First-principles data

C15 YFe2 (space group Fd-3m) / HSE06 / spin moment at the Y site 0.70 μB / spin moment at the Fe site 3.02 μB [observed: ordered moment = 1.77 μB (cubic, for Fe, from net magnetization and neutron Y moment)]